Simulation summary

rev-vdW-DF2//r2SCAN+rVV10 run on HCOOH adsorbed on bare hexagonal La2O3(0001), coverage 0.83 per nm², reacted: split into CHO2 (on La) and H (on O), 1 O-H bond opened (remark: other products may be lower) finished: reactive adsorption energy from the gas (negative if exothermic) = -1.67 eV
HSE06-D3//r2SCAN+rVV10 run on GaMe3 adsorbed on GaN(0001), with H on three in four of the top Ga atoms, coverage 0.95 per nm², reacted: split into GaC2H6 (on H) and CH3 (on Ga), 1 Ga-C bond opened (remark: not checked against measurements; the slab has an unscreened polarization field; other products may be lower) finished: reactive adsorption energy from the gas (negative if exothermic) = -2.15 eV
r2SCAN+rVV10 run on CF2 adsorbed on bare amorphous HfO2, coverage 0.84 per nm², reacted: split into CF (on Hf and O) and F (on Hf), 1 C-F bond opened (remark: not checked against measurements; one small patch, and a learned potential made the glass; other products may be lower) finished: reactive adsorption energy from the gas (negative if exothermic) = -4.06 eV
RPBE-D3//r2SCAN+rVV10 run on clean Cu2O(111) with adsorbed H2O2, coverage 0.81 per nm², reacted: split into 2 × OH (on Cu), 1 O-O bond opened (remark: other products may be lower) finished: reactive adsorption energy from the gas (negative if exothermic) = -2.88 eV